freestanding (101)-oriented ZrO2 thin film 8 cation layers thick, cut from the ferroelectric orthorhombic Pca2_1 phase, polar axis ∥ c, surface O-to-F exchange (2 F per O) at a coverage of 2 exchanged O per 37 Å² on each face | r2SCAN+rVV10 (remark: not checked against measurements; it may have no barrier to the lower form; only metastable) | cation layer 1 effective coordination number (layers numbered from the +P face): 5.9 | cation layer 2 effective coordination number (layers numbered from the +P face): 7.0 | cation layer 3 effective coordination number (layers numbered from the +P face): 6.7 | cation layer 4 effective coordination number (layers numbered from the +P face): 6.4 | cation layer 5 effective coordination number (layers numbered from the +P face): 6.5 | cation layer 6 effective coordination number (layers numbered from the +P face): 6.2
isolated slab with 4 metal-atom layers built from bulk non-polar Pbcn Hf0.5Zr0.5O2 in the (001) orientation, Miller indices referred to a 5.0 × 5.7 × 5.2 Å cell, alternating Hf and Zr planes, clean surface | r2SCAN+rVV10 (remark: not checked against measurements) | layer-resolved ECoN averaged over both slab faces, cation layer 1 from the surface: 4.55 | layer-resolved ECoN averaged over both slab faces, cation layer 2 from the surface: 5.8
freestanding (112)-oriented tetragonal HfO2 (P42/nmc) thin film with a thickness of 8 cation layers, indices based on a 3.6 × 3.6 × 5.2 Å unit cell, F substituted for 1 O per 36 Å² on each face, 2 F per O removed | r2SCAN+rVV10 (remark: not checked against measurements; it may have no barrier to the lower form; only metastable) | layer-resolved ECoN averaged over both slab faces, cation layer 1 from the surface: 5.6 | layer-resolved ECoN averaged over both slab faces, cation layer 2 from the surface: 6.1 | layer-resolved ECoN averaged over both slab faces, cation layer 3 from the surface: 6.7 | layer-resolved ECoN averaged over both slab faces, cation layer 4 from the surface: 6.2